4H-silicon carbide (P6₃mc), Si-site B complexed with Si-site Mg, 4H polytype, charge -1, spin 1, on the quasi-cubic site of Si and the quasi-cubic site of Si, about C1 symmetry, nucleus: C with 1 B at 1.67 Å, 2 Si at 1.88 to 1.89 Å and 1 Mg at 2.16 Å, with the most spin by DFT-HSE06 (remark: the ground state is unsure) => A(¹³C) principal value (smallest in magnitude) 1.69 MHz, intermediate-magnitude principal value of the ¹³C hyperfine tensor 4.08 MHz, A(¹³C) principal value (largest in magnitude) 82.3 MHz, core spin-polarisation contribution to the ¹³C Fermi contact term -31.7 MHz
carbon (Fd3̄m), substitutional Li atom, charge -2, spin 1/2, about C3v symmetry, nucleus: C with 3 C at 1.47 to 1.50 Å and 1 Li at 1.70 Å, 2.8 Å from the atom with the most spin, mean of 3 alike by DFT-HSE06 => A(¹³C) principal value (smallest in magnitude) 11.5 MHz, intermediate-magnitude principal value of the ¹³C hyperfine tensor 11.5 MHz, A(¹³C) principal value (largest in magnitude) 39.5 MHz, core spin-polarisation contribution to the ¹³C Fermi contact term -10.2 MHz